First-principles data

Formula; Symmetry; System; Functional; Result
Ni₅GeAs₂ (0 0 1) surface; No. 71; slab thickness = 11.2 Å; HISS; E_vac − EF 5.39 eV
Ag3Cu2; P4/mmm; (101) surface, 11.1 Å film; r2SCAN; D(E) averaged from about 0.2 eV below to about 0.2 eV above EF 0.281 states/eV per atom
ZrPdSn (0 1 0) surface; No. 62; slab thickness = 6.8 Å; r2SCAN; D(E) averaged from about 0.2 eV below to about 0.2 eV above EF 0.879 states/eV per atom
MgCd₇S₄Se₄; No. 1; indium substitutional on cadmium (In_Cd) (site 2 of 7), on 1 of 14 sublattice sites; r2SCAN; substitution energy 1.03 eV
eulytite-type bismuth germanate; -; titanium substitutional on bismuth (Ti_Bi), on 1 of 8 sublattice sites; PBEsol; "total spin moment ms of the cell 1 μ_B; largest atomic spin magnetic moment 0.631 μ_B"
MnHgTe₂ (112̄0) surface; No. 166; slab thickness = 3.8 Å; HSEsol; computed band gap 1.56 eV
ZrWCoSi2; I-4m2; neutral Si-on-W antisite, 25-atom cell; PBEsol; "D(E) averaged from about 0.4 eV below to about 0.4 eV above EF 0.779 states/eV per atom; electron spin polarization in an energy window around EF -8.57 %; total spin moment ms of the cell 2.996 μ_B; largest atomic spin magnetic moment 1.464 μ_B"
CoTi₂S₄ (0 1 0) surface; No. 12; slab thickness = 6.6 Å; MACE-MPA-0 (machine-learned potential); surface energy γ 0.79 J/m2